Computed values

At the PBEsol ΔSCF on r2SCAN+rVV10 geometries level, a surface Hf atom (bonded to 4 O, and to O of the adsorbate; 0.8 Å below the adsorbate-free surface's top heavy atom) beside intact adsorbed CO on clean monoclinic HfO2(001) surface (adsorbed at a surface density of 0.95 × 10¹⁴ per cm²) (remark: its lab check passed, but had no case like this; the surface is metastable, as it has a lower form; a bond of the surface opens; less sure for a transition metal in a compound) shows an EB(Hf 4f7/2) − EB(substrate Hf 4f7/2) of 0.11 eV.